With PBE+D3(BJ), we obtain for NbW3Se8 [No. 25] (biaxially strained by -3% in the (010) plane) a d_max from Se to its first coordination shell of 2.559 Å and a strain perpendicular to the (010) plane of 1.204 %. With GGA-PBE, we obtain for a two-dimensional (2D) nanosheet of MnHfPTe2 a near-Fermi-level density of states (DOS, window half-width ≈ 0.2 eV) of 0.426 states/eV per atom and a largest on-site spin moment of 3.248 μ_B. With rSCAN, we obtain for In2Ga2PSbAs2 [No. 5] (remark: doubtful: it includes the strain energy of another functional's geometry) an enthalpy of formation of -0.35 eV atom⁻¹. With PET-OMAD-S (machine-learned potential), we obtain for NiSi2 [Fm-3m] (-2.4% uniaxial strain along [001]) a lowest optical-branch frequency at the BZ center (negative for an imaginary mode) of 307.0 cm⁻¹. With r²SCAN, we obtain for CoCu [P3m1] (-1.5% biaxial strain in the (0001) plane) a net spin moment of 0.87 μB per atom. With GGA-PBE, we obtain for Co2HfPt2 [No. 139] a near-Fermi-level density of states (DOS, window half-width ≈ 0.2 eV) of 0.816 states/eV per atom, a spin polarization near the Fermi level of -46.95 % and a largest on-site spin moment of 1.641 μ_B. With GGA-PBEsol, we obtain for alpha-cristobalite-like CO2 [No. 92] an electron band mass of 0.92 m₀. With GGA-PBE, we obtain for HgSiNAs [No. 156] a lowest optical-branch frequency at the BZ center (negative for an imaginary mode) of 51.75 cm⁻¹. With GGA-PBEsol, we obtain for GdYPt2Sn2 [No. 160] a near-Fermi-level density of states (DOS, window half-width ≈ 0.2 eV) of 1.135 states/eV per atom, a spin polarization near the Fermi level of -12.23 % and a largest on-site spin moment of 6.865 μ_B. With MACE-MPA-0 (machine-learned potential), we obtain for Ba2TiNbO6 [No. 123] a B0 of 158 GPa. With GGA-PBEsol, we obtain for TiWAl4 [No. 38] a near-Fermi-level density of states (DOS, window half-width ≈ 0.2 eV) of 0.604 states/eV per atom. With r²SCAN, we obtain for SnBiSbSe4 [No. 160] a lattice parameter a of 4.095 Å, a lattice parameter c of 39.55 Å, a density ρ of 6.640 g/cc, an average distance from each atom to its closest neighbor of 2.835 Å, a shortest Se–neighbor distance in the first coordination shell of 2.797 Å and a d_max from Se to its first coordination shell of 3.501 Å. Calculations on SrMnSn2 [No. 139] with r²SCAN (remark: not the ground state) yield an enthalpy of formation of -0.34 eV atom⁻¹. Calculations on NiAg [P4/mmm] with r²SCAN yield an average vF of 3.353 10⁵ m/s and a largest on-site spin moment of 0.467 μ_B. With WC, we obtain for GaAl3O6 [R3] (-3% uniaxial strain along [0001]) (remark: doubtful: it includes the strain energy of another functional's geometry) an E_strained − E_unstrained of 6.149 meV per atom. Calculations on Al4As3Sb [Cm] with PBEsol+D3 yield an electron band mass of 0.10 m₀.